First-principles data

| compound | space group | system | functional | remark | result | measured |
|---|---|---|---|---|---|---|
| rhombohedral ordered In0.8Ga0.2As0.4Sb0.6 (11-20) | R3m | 6.8-Å-thick slab | PBE | - | theoretical band gap 0.41 eV | - |
| Ba2SrHf3O9 | P2/m | neutral Ba vacancy, 30-atom cell, from the pure elements | MACE-MPA-0 (machine-learned potential) | - | formation energy 7.64 eV | - |
| low cristobalite (silicon dioxide) | - | B substituting for Si, 25% B doping | PBE+D3 | - | net spin moment of the cell 1 μB; largest spin moment on one atom 0.141 μB | - |
| hexagonal MgTiB4 (11-20) | P6/mmm | 7.5-Å-thick slab | LDA | - | surface energy 3.71 J/m² | - |
| tetragonal cadmium(II) chloride | P-4m2 | sheet, 5L | LDA | - | cleavage energy 0.27 J/m² | - |
| FeB-type YPt (010) | Pnma | 4.5-Å-thick slab | PW91 | - | work function 3.16 eV | - |
| hexagonal TaWS2Se2 | P-6m2 | P substituting for S, 1 out of 8 | PBE+D3(BJ) | - | substitution energy 1.59 eV | - |
| In3NAs2 | I-4m2 | (100) surface, 6.1 Å film | r2SCAN | - | surface energy 0.68 J/m² | - |
| orthorhombic AgAs2 (001) | Pnnm | 6.8-Å-thick slab | PET-OMAD-S (machine-learned potential) | - | surface energy 0.64 J/m² | - |
| Fe2Co3 | I4/mmm | (001) surface, 21.2 Å film | PBE | - | density of states within about 0.2 eV of the Fermi level 0.679 states/eV per atom; spin polarisation near the Fermi level -54.09 %; largest spin moment on one atom 2.733 μB | - |
| rhombohedral gallium(II) sulfide | R-3m | sheet, 4L | HSE06@PBE | - | electron affinity 3.59 eV | - |
| trigonal MoSeTe | P-3m1 | sheet, 4L | PBE+D3(BJ) | - | mean distance to the nearest neighbour 2.594 Å; height between the outermost atoms 23.26 Å; mean spacing of the layers 6.560 Å | - |
| tetragonal cadmium(II) oxide (100) | P42/mnm | 6.1-Å-thick slab | PBEsol | - | ionization potential 5.40 eV | - |
| HfTiO4 | P-421m | Pd substituting for Hf, 1 in 4 | r²SCAN0 | - | theoretical widest gap near the Fermi level 3.281 eV; theoretical gap between filled and empty levels 3.281 eV | HfTiO4 (orthorhombic, Pbcn): optical gap = 3.42 eV (film, annealed, indirect allowed transition, XPS Hf:Ti 0.38:0.62, optical absorption) |
| rhombohedral CdPbSSe (11-20) | R3m | 6.1-Å-thick slab | PBEsol | - | electron affinity 3.19 eV | - |
| monoclinic Ge3Si3P4As2 | Cm | sheet, 1 ML | r²SCAN+D3(BJ) | doubtful: it includes the strain energy of another functional's geometry | formation energy -0.02 eV per atom | - |
| cubic strontium hexaboride | Pm-3m | - | SevenNet-0+D3(BJ) (machine-learned potential) | - | formation energy -0.51 eV per atom | formation enthalpy = -50.4 kcal/mol (298 K) |
| L12 Pd3Sn (111) | Pm-3m | 4.7-Å-thick slab | PBE | - | surface energy 1.11 J/m² | - |
| hexagonal diamond silicon (0001) | P63/mmc | 15.9 Å slab, dangling bonds saturated with H | PBEsol | - | ionization potential 4.49 eV | - |
| Zn4SeTe3 | Amm2 | Ga substituting for Zn (next to 1 Se and 3 Te), 25% Ga | PBEsol | - | lattice constant a 4.247 Å; lattice constant b 8.656 Å; lattice constant c 12.07 Å; mean distance from the doped site to its 4 nearest neighbours 2.702 Å; change in volume per atom 4.486 % | - |
| cubic FeRu (001) | Fd-3m | 7.3-Å-thick slab | PBEsol | not the ground state | work function 4.79 eV | - |
| cadmoselite (cadmium selenide) | - | - | rVV10 | - | theoretical smallest direct gap 0.484 eV | band gap = 1.73 eV (bulk) |
| monoclinic ordered Ge0.5Si0.5O2 | P21/c | - | LAK | doubtful: it includes the strain energy of another functional's geometry | formation energy -2.33 eV per atom | - |
| RuNiSi4 | P4/mmm | (101) surface, 6.4 Å film | PBEsol | - | work function 5.07 eV | - |